PET-OMAD-S (machine-learned potential) predicts that In4SbBi3 (P-43m) has a lowest zone-centre optic mode frequency (negative when imaginary) of 25.60 cm-1.